DFT results

1. Si, Au<sub>Si</sub>–Na<sub>i</sub>, most stable geometry for each charge state: HSE06 (remark: the spin is unsure) change in defect formation energy at -1.5% volumetric strain under hydrostatic deformation, charge state +1, Fermi level at the VBM 158 meV, change in defect formation energy at +1.5% volumetric strain under hydrostatic deformation, charge state +1, Fermi level at the VBM -154 meV, E<sub>f</sub>(ε) − E<sub>f</sub>(0) for charge state q = +1 with E<sub>F</sub> at the VBM, biaxial strain ε = -2% in the (001) plane, most favorable orientation 118 meV, E<sub>f</sub>(ε) − E<sub>f</sub>(0) for charge state q = +1 with E<sub>F</sub> at the VBM, biaxial strain ε = +2% in the (001) plane, most favorable orientation -318 meV, E<sub>form</sub>(ε = -1%) − E<sub>form</sub>(ε = 0), uniaxial σ ∥ [110], q = +1, E<sub>F</sub> = E<sub>V</sub>, lowest-energy orientation 68 meV, E<sub>form</sub>(ε = +1%) − E<sub>form</sub>(ε = 0), uniaxial σ ∥ [110], q = +1, E<sub>F</sub> = E<sub>V</sub>, lowest-energy orientation -106 meV
2. GaN, S<sub>N</sub>–H<sub>i</sub>, most stable geometry for each charge state: HSE06 (remark: the pair may not be bound; not checked against measurements) change in defect formation energy at -1.5% volumetric strain under hydrostatic deformation, charge state +2, Fermi level at the VBM 325 meV, change in defect formation energy at +1.5% volumetric strain under hydrostatic deformation, charge state +2, Fermi level at the VBM -317 meV, formation enthalpy change of the defect in charge state +2 with -2% equibiaxial strain in the (001) plane, Fermi energy at the valence-band edge 734 meV, formation enthalpy change of the defect in charge state +2 with +2% equibiaxial strain in the (001) plane, Fermi energy at the valence-band edge -443 meV, E<sub>form</sub>(ε = -1%) − E<sub>form</sub>(ε = 0), uniaxial σ ∥ [100], q = +2, E<sub>F</sub> = E<sub>V</sub>, lowest-energy orientation 179 meV, E<sub>form</sub>(ε = +1%) − E<sub>form</sub>(ε = 0), uniaxial σ ∥ [100], q = +2, E<sub>F</sub> = E<sub>V</sub>, lowest-energy orientation -82 meV
3. bixbyite In<sub>2</sub>O<sub>3</sub>, Mo<sub>In</sub>–O<sub>i</sub>, most stable geometry for each charge state: HSE06 (remark: not checked against measurements) change in defect formation energy at -1.5% volumetric strain under hydrostatic deformation, charge state +1, Fermi level at the VBM 29 meV, change in defect formation energy at +1.5% volumetric strain under hydrostatic deformation, charge state +1, Fermi level at the VBM -38 meV, E<sub>f</sub>(ε) − E<sub>f</sub>(0) for charge state q = +1 with E<sub>F</sub> at the VBM, biaxial strain ε = -2% in the (001) plane, most favorable orientation 58 meV, E<sub>f</sub>(ε) − E<sub>f</sub>(0) for charge state q = +1 with E<sub>F</sub> at the VBM, biaxial strain ε = +2% in the (001) plane, most favorable orientation -78 meV, E<sub>form</sub>(ε = -1%) − E<sub>form</sub>(ε = 0), uniaxial σ ∥ [110], q = +1, E<sub>F</sub> = E<sub>V</sub>, lowest-energy orientation -45 meV, E<sub>form</sub>(ε = +1%) − E<sub>form</sub>(ε = 0), uniaxial σ ∥ [110], q = +1, E<sub>F</sub> = E<sub>V</sub>, lowest-energy orientation -54 meV
4. sapphire (Al<sub>2</sub>O<sub>3</sub>), Fe<sub>i</sub>, most stable geometry for each charge state: HSE06 (remark: the spin is unsure; not checked against measurements) change in defect formation energy at -1.5% volumetric strain under hydrostatic deformation, charge state +2, Fermi level at the VBM 244 meV, change in defect formation energy at +1.5% volumetric strain under hydrostatic deformation, charge state +2, Fermi level at the VBM -234 meV, formation enthalpy change of the defect in charge state +2 with -2% equibiaxial strain in the (001) plane, Fermi energy at the valence-band edge 370 meV, formation enthalpy change of the defect in charge state +2 with +2% equibiaxial strain in the (001) plane, Fermi energy at the valence-band edge 96 meV, ΔE^f (q = +2, E<sub>F</sub> = E<sub>v</sub>, σ ∥ [100], ε = -1%) 66 meV, ΔE^f (q = +2, E<sub>F</sub> = E<sub>v</sub>, σ ∥ [100], ε = +1%) 17 meV
5. polar orthorhombic HfO<sub>2</sub> [Pca2<sub>1</sub>, no. 29], C<sub>O</sub>–Y<sub>Hf</sub>, most stable geometry for each charge state: HSE06 (remark: not checked against measurements) change in defect formation energy at -1.5% volumetric strain under hydrostatic deformation, charge state -1, Fermi level at the VBM 225 meV, change in defect formation energy at +1.5% volumetric strain under hydrostatic deformation, charge state -1, Fermi level at the VBM -211 meV, formation enthalpy change of the defect in charge state -1 with -2% equibiaxial strain in the (001) plane, Fermi energy at the valence-band edge 165 meV, formation enthalpy change of the defect in charge state -1 with +2% equibiaxial strain in the (001) plane, Fermi energy at the valence-band edge -150 meV, ΔE^f (q = -1, E<sub>F</sub> = E<sub>v</sub>, σ ∥ [100], ε = -1%) 67 meV, ΔE^f (q = -1, E<sub>F</sub> = E<sub>v</sub>, σ ∥ [100], ε = +1%) -61 meV
6. Ge, As<sub>Ge</sub>–Bi<sub>Ge</sub>, most stable geometry for each charge state: HSE06 formation energy change ΔE<sub>form</sub> of the defect in charge state 0 for a -1.5% hydrostatic change in cell volume 110 meV, formation energy change ΔE<sub>form</sub> of the defect in charge state 0 for a +1.5% hydrostatic change in cell volume -109 meV, change in defect formation energy at -2% biaxial strain in the (001) plane, most favorable orientation, charge state 0 172 meV, change in defect formation energy at +2% biaxial strain in the (001) plane, most favorable orientation, charge state 0 -208 meV, change in defect formation energy at -1% strain under uniaxial stress along [110] for charge state 0, most favorable orientation 28 meV, change in defect formation energy at +1% strain under uniaxial stress along [110] for charge state 0, most favorable orientation -65 meV
7. monoclinic ZrO<sub>2</sub>, Ti<sub>Zr</sub>–Y<sub>Zr</sub>, most stable geometry for each charge state: HSE06 (remark: not checked against measurements) change in defect formation energy at -1.5% volumetric strain under hydrostatic deformation, charge state -1, Fermi level at the VBM 45 meV, change in defect formation energy at +1.5% volumetric strain under hydrostatic deformation, charge state -1, Fermi level at the VBM -39 meV, formation enthalpy change of the defect in charge state -1 with -2% equibiaxial strain in the (001) plane, Fermi energy at the valence-band edge 43 meV, formation enthalpy change of the defect in charge state -1 with +2% equibiaxial strain in the (001) plane, Fermi energy at the valence-band edge -42 meV, ΔE^f (q = -1, E<sub>F</sub> = E<sub>v</sub>, σ ∥ [100], ε = -1%) 43 meV, ΔE^f (q = -1, E<sub>F</sub> = E<sub>v</sub>, σ ∥ [100], ε = +1%) -42 meV